V2WTa3C6 (P-6) by PBE (remark: doubtful: it includes the strain energy of another functional's geometry) -> alloy formation enthalpy from the P-6 parent compounds VTaC2 and WTaC2 6.223 meV/atom